First-principles data

[DFT-LDA] polar orthorhombic (Pca21) ZrO2 with La on 6.25% of the cation sites and Ta on 6.25% of the cation sites, stress-free, one quasi-random Zr28La2Ta2O64 cell, uniform polarization reversal through the tetragonal structure (remark: not checked against measurements): E_reversed − E_initial (dopants fixed in place) = -6.1 meV per formula unit, spontaneous polarisation along c, taken as half the switched charge = 53.9 μC/cm2
[ωB97M-V//ωB97X-D3(BJ)] gas-phase dissociation Si(NMe2)3(OiPr)⁺ → Si(NMe2)2(OiPr) + NMe2⁺ (remark: not checked against measurements; a ground state's spin is unsure; the ion is taken intact, though it has a lower isomer): 0 K dissociation energy = 5.98 eV
[LC-ωPBE-D3(BJ)/SMD//B3LYP-D4] reaction of SiF3-NHSiH3 (SiN cluster model) with liquid water to break the Si-N bond, 3 further explicit waters, in pure water, associative path (remark: this method missed its lab check; no saddle was found, so a constrained structure stands in for it): Gibbs free energy of the fourth transition state (Si-N bond cleavage) relative to the separated reactants at 25 °C = -3.0 kJ mol⁻¹
[LAK + Boltzmann transport with a constant mean free path] alpha-ThSi2-type LaGe2 (I4_1/amd, #141), r2SCAN structure (remark: not checked against measurements): [ρ(B) − ρ(0)]/ρ(0) (orbital, B ⊥ J, mean of three axes, Bλ = 100 T nm) = 3.1 %, [ρ(B) − ρ(0)]/ρ(0) (orbital, B ⊥ J, mean of three axes, Bλ = 1000 T nm) = 80 %, longitudinal orbital MR (three-axis average, field × mean free path = 100 T nm) = 1.8 %, longitudinal orbital MR (three-axis average, field × mean free path = 1000 T nm) = 30 %